First-principles data

According to PBEsol at r²SCAN's lattice, a defect pair of a silicon-for-aluminum substitution and a carbon-for-nitrogen substitution (Si_Al–C_N) in AlN (charge +1, Cs symmetry) has a carbon–silicon bond distance in the defect center of 1.821 Å and a mean separation of the defect's silicon atom from 3 neighbouring nitrogen atoms of 1.787 Å.